tetragonal PdCoSn4 (P4/mmm, #123)
functional: r2SCAN meta-GGA
average DOS within approximately ±0.4 eV of the Fermi level: 0.359 states/eV per atom

WRu4 (I4/m)
functional: DFT (PBEsol)
average DOS within approximately ±0.4 eV of the Fermi level: 0.993 states/eV per atom

monoclinic LaY5Ir2O14 (C2/m, #12)
functional: DFT (PBEsol)
average DOS within approximately ±0.4 eV of the Fermi level: 0.379 states/eV per atom
spin polarization ratio near the Fermi energy: -30.35 %
largest on-site spin moment: 0.902 Bohr magnetons

hexagonal LaYNi4Ga2 (P-6m2, #187), neutral Ga_{i} center, simulation box of 32 atoms
functional: TM
average DOS within approximately ±0.4 eV of the Fermi level: 0.689 states/eV per atom

Ti3Pt2PdZn2Al (Amm2)
functional: optPBE-vdW
average DOS within approximately ±0.4 eV of the Fermi level: 0.681 states/eV per atom

Ba2Ir3O8 (C2/m), neutral Ba vacancy, 26-atom cell
functional: r2SCAN meta-GGA
remark: doubtful: the average over energy may be far from the value at the Fermi level itself, and can even change the other way
average DOS within approximately ±0.4 eV of the Fermi level: 0.455 states/eV per atom

rhombohedral Ge2Si5C5Sn2 (R3m, #160), neutral v_{Ge} center (site 1 of 2), simulation box of 42 atoms
functional: HSE06 hybrid DFT
average DOS within approximately ±0.4 eV of the Fermi level: 0.095 states/eV per atom

tetragonal ordered MgIn4.5Ga0.5 (P4/mmm, #123), neutral Mg_{i} center, simulation box of 24 atoms
functional: mBEEF
average DOS within approximately ±0.4 eV of the Fermi level: 0.370 states/eV per atom

cubic La6NiSn2 (Fm-3m, #225)
functional: rev-vdW-DF2
average DOS within approximately ±0.4 eV of the Fermi level: 0.991 states/eV per atom

ZrPt3Al2 (P63/mmc), Zn substituting for Al, 1 in 12
functional: r2SCAN meta-GGA
average DOS within approximately ±0.4 eV of the Fermi level: 0.360 states/eV per atom

tetragonal Nb8N (P4_2/mnm, #136)
functional: r2SCAN meta-GGA
average DOS within approximately ±0.4 eV of the Fermi level: 0.858 states/eV per atom

orthorhombic PtNi2B (Cmcm, #63), neutral O_{i} center, simulation box of 24 atoms
functional: DFT (PBEsol)
average DOS within approximately ±0.4 eV of the Fermi level: 0.677 states/eV per atom

tetragonal Sc2ZrCo3 (P4/mmm, #123), Ta_{Sc} center, 1/8 substitution
functional: HSEsol
average DOS within approximately ±0.4 eV of the Fermi level: 0.349 states/eV per atom
spin polarization ratio near the Fermi energy: 35.45 %
largest on-site spin moment: 1.535 Bohr magnetons

trigonal MgCu2Zn3O6 (P31m, #157)
functional: r²SCAN+D3(BJ)
average DOS within approximately ±0.4 eV of the Fermi level: 0.329 states/eV per atom
spin polarization ratio near the Fermi energy: -81.19 %
largest on-site spin moment: 0.648 Bohr magnetons

rhombohedral BiSb2Te4 (R-3m, #166), neutral v_{Te} center (6-fold site), simulation box of 28 atoms
functional: HSE06+D3(BJ)
average DOS within approximately ±0.4 eV of the Fermi level: 0.112 states/eV per atom

hexagonal ScSe (P-6m2, #187), I_{Se} center, 1/18 substitution
functional: r2SCAN meta-GGA
average DOS within approximately ±0.4 eV of the Fermi level: 0.981 states/eV per atom

monoclinic TaWMo2S8 (Pm, #6)
functional: HSE06 hybrid DFT
average DOS within approximately ±0.4 eV of the Fermi level: 0.168 states/eV per atom

HfTi3C2N2 (Pmmm), neutral Ti vacancy (next to 2 C and 4 N), 32-atom cell
functional: r2SCAN meta-GGA
average DOS within approximately ±0.4 eV of the Fermi level: 0.232 states/eV per atom

Cu2Sb-type MnAlGe (P4/nmm), Li substituting for Al, 1 in 8
functional: DFT (PBEsol)
average DOS within approximately ±0.4 eV of the Fermi level: 0.437 states/eV per atom
spin polarization ratio near the Fermi energy: -18.77 %
total magnetization of the cell: 15.08 Bohr magnetons
largest on-site spin moment: 1.956 Bohr magnetons

Fe4CoGe2 (R-3m), neutral Co-on-Fe antisite (next to 3 Co, 7 Fe and 4 Ge), 28-atom cell
functional: HSEsol
average DOS within approximately ±0.4 eV of the Fermi level: 0.307 states/eV per atom
spin polarization ratio near the Fermi energy: -36.70 %
total magnetization of the cell: 50.48 Bohr magnetons
largest on-site spin moment: 3.034 Bohr magnetons

W2Mo2GeSi7 (P4mm), neutral W vacancy (next to 4 Ge and 6 Si), 48-atom cell
functional: HSEsol
average DOS within approximately ±0.4 eV of the Fermi level: 0.113 states/eV per atom

UFe2P2 (I4/mmm)
functional: r2SCAN meta-GGA
remark: doubtful
average DOS within approximately ±0.4 eV of the Fermi level: 0.668 states/eV per atom
spin polarization ratio near the Fermi energy: -42.35 %
largest on-site spin moment: 2.144 Bohr magnetons

monoclinic AgInSn (P2/m, #10), neutral In_{Sn} center, simulation box of 24 atoms
functional: r²SCAN+rVV10
average DOS within approximately ±0.4 eV of the Fermi level: 0.339 states/eV per atom

hexagonal Nb4B2SnAs (P-6m2, #187), Nb-site vanadium (site 1 of 2), 1/16 substitution
functional: DFT-LDA
average DOS within approximately ±0.4 eV of the Fermi level: 0.373 states/eV per atom